Calculated properties

- Ca2Ga3Ge in P3m1, trigonal: r2SCAN+rVV10 weighted surface energy γ̄ (Wulff shape) 0.965 J/m², area fraction of the dominant facet family in the Wulff shape 45 %, Wulff shape flatness 1.12, elongation ratio of the Wulff shape 1, Wulff crystal sphericity 0.92, nanoparticle formation energy (size 5 nm) -0.427 eV atom⁻¹
- ThB12 in Fm-3m, cubic, face: (1 0 0): PBEsol (remark: with most of the surface rearranged) weighted surface energy γ̄ (Wulff shape) 2.94 J/m², Wulff shape flatness 1, elongation ratio of the Wulff shape 1, Wulff crystal sphericity 0.98, nanoparticle formation energy (size 5 nm) -0.081 eV atom⁻¹, A({100})/A_total from the Wulff construction 1.1 %